1. Si interstitial in a-Ni$_{55}$W$_{45}$, relaxed from the largest voids, mean over sites: RPBE on r2SCAN geometries (remark: the same calculation in r2SCAN missed its lab check; a learned potential made the glass; single hops understate the barrier to diffusion) E$_{m}$ of the easiest single hop 1.36 eV